{"formula": "Mg2Zn", "sg": "P-62m", "xc": "WC", "density of states within about 0.2 eV of the Fermi level [states/eV per atom]": 0.350}
{"formula": "Nb", "sg": "Im-3m", "case": "(110) surface plane, t_film = 13.8 Å", "xc": "DFT-LDA", "density of states within about 0.2 eV of the Fermi level [states/eV per atom]": 1.341}
{"formula": "ThGe2", "sg": "Cmcm", "case": "(001) surface plane, t_film = 4.0 Å", "xc": "r2SCAN meta-GGA", "remark": "doubtful", "density of states within about 0.2 eV of the Fermi level [states/eV per atom]": 0.510}
{"formula": "NiPdGe", "sg": "Pmn21", "case": "(100) surface plane, t_film = 5.8 Å", "xc": "DFT (PBEsol)", "density of states within about 0.2 eV of the Fermi level [states/eV per atom]": 0.625}
{"formula": "NiIr2", "sg": "P-3m1", "xc": "DFT (PBE)", "density of states within about 0.2 eV of the Fermi level [states/eV per atom]": 1.352, "mean Fermi velocity [10⁵ m/s]": 3.797, "spin polarisation near the Fermi level [%]": -9.96, "largest spin moment on one atom [μB]": 0.173}
{"formula": "NiS", "case": "(001)-oriented film, thickness ≈ 14 Å", "xc": "DFT-LDA", "density of states within about 0.2 eV of the Fermi level [states/eV per atom]": 0.788}
{"formula": "SrBa3", "sg": "Fm-3m", "case": "(110) surface plane, t_film = 13.7 Å", "xc": "DFT (PBEsol)", "density of states within about 0.2 eV of the Fermi level [states/eV per atom]": 1.401}
{"formula": "AlTi", "sg": "P-6m2", "case": "(11-20) surface plane, t_film = 7.1 Å", "xc": "DFT (PBE)", "density of states within about 0.2 eV of the Fermi level [states/eV per atom]": 0.887}
{"formula": "Ru3Re", "sg": "P63/mmc", "case": "(0001) surface plane, t_film = 8.6 Å", "xc": "optB88-vdW", "density of states within about 0.2 eV of the Fermi level [states/eV per atom]": 1.188}
{"formula": "ZnNi", "case": "(110)-oriented film, roughly 12 Å in thickness, outermost Zn sites occupied by Ag", "xc": "DFT (PBE)", "remark": "doubtful", "density of states within about 0.2 eV of the Fermi level [states/eV per atom]": 0.553}
{"formula": "CdLi3", "sg": "Fm-3m", "case": "(110) surface plane, t_film = 11.6 Å", "xc": "DFT-LDA", "density of states within about 0.2 eV of the Fermi level [states/eV per atom]": 0.465}
{"formula": "CoRuGeSi", "sg": "P21", "case": "(100) surface plane, t_film = 9.2 Å", "xc": "DFT (PBEsol)", "density of states within about 0.2 eV of the Fermi level [states/eV per atom]": 0.530, "largest spin moment on one atom [μB]": 0.000}